Calculated properties

K2Li2ZrSe4 (space group C2/m); DFT (r2SCAN); enthalpy of formation -1.54 eV per atom
Zr$_4$RuCu (space group P4/mmm, tetragonal); DFT (r2SCAN); enthalpy of formation -0.28 eV per atom